| Crystal | Symmetry | System | Method | Remark | Result |
|---|---|---|---|---|---|
| Nb4CoSi | I422 | - | DFT-r2SCAN | - | volume 15.9 Å3/atom |
| CuZn₃InS₅ | P1, triclinic | - | DFT-r2SCAN | - | electronic part of the relative permittivity at the r²SCAN level 6.23 |
| PrRh3B | Pm-3m | - | DFT-r2SCAN | - | density ρ 9.99 g cm⁻³; energy above the convex hull of competing phases -49 meV atom⁻¹; DOS at the Fermi level 0.54 per eV per atom |
| BaSeF | C2/m, monoclinic | - | DFT-HSE06 | - | calculated band gap 2.94 eV |
| wurtzite-derived cadmium germanium nitride | - | - | DFT-HSE06 | - | calculated band gap 2.31 eV |
| ordered InSb₀.₅P₀.₅ | I4̄2d, tetragonal | (211) facet | DFT-r2SCAN | - | surface energy 0.62 J/m^2 |
| Hf₅O₂N₅ | C2/m, monoclinic | - | linear response in r2SCAN | - | total EPC strength 0.38 |
| CaZr₅O₁₁ | Cmcm, orthorhombic | - | DFT-HSE06 | - | calculated E_g^dir 5.69 eV; calculated E_g (with SOC) 5.46 eV |
| Ti₂Co₃Sn₂ | R3m, rhombohedral | - | DFT-r2SCAN | the magnetic order is undecided | magnetic moment 0.00 μB/atom |
| samarium scandate (SmScO₃) | Pnma, orthorhombic | - | DFT-r2SCAN | - | shear modulus 89 GPa; E-modulus 230 GPa |
| ordered AgInTe₁.₅S₀.₅ | C2, monoclinic | - | r2SCAN+rVV10 | - | shear modulus 14 GPa; E-modulus 37 GPa |
| LiHoSe₂ | R3̄m, rhombohedral | - | DFT-HSE06 | 4f levels left out | calculated E_g^dir 3.66 eV; calculated E_g (with SOC) 2.26 eV |